r2SCAN gives DyYO₂S [P3m1, trigonal] (remark: 4f moments left out) a net moment of 0.0 μB per atom.
HSE06 gives tantalum orthoborate (TaBO₄) [I4₁/a, tetragonal] a net moment of 0.0 μB per atom.
r2SCAN gives Li₄RhN₂ [P6₃/mmc, hexagonal] a net moment of 0.0 μB per atom.
r2SCAN predicts that LiTiNbPd [P4/nmm, tetragonal] has a net moment of 0.0 μB per atom.